Simulation summary

HISS run on an O vacancy with added F near the interface of amorphous SiO2 on amorphous InGaZnO4, 6.4 Å into the amorphous InGaZnO4 from interface 1 (remark: one site in one model; not checked against measurements) finished: detachment energy of fluorine as a free atom, with the charge state staying at +1 = 6.21 eV, Eb(F) at EF = EC of a-InGaZnO₄ (vs. free F atom, Eb > 0 means bound) = 5.38 eV
HISS run on near-interfacial V_O defect with one F atom added, a-Al₂O₃ on a-InGaZnO₄, 5.1 Å into the a-Al₂O₃ from interface 2 (remark: one site in one model; not checked against measurements) finished: detachment energy of fluorine as a free atom, with the charge state staying at +1 = 6.88 eV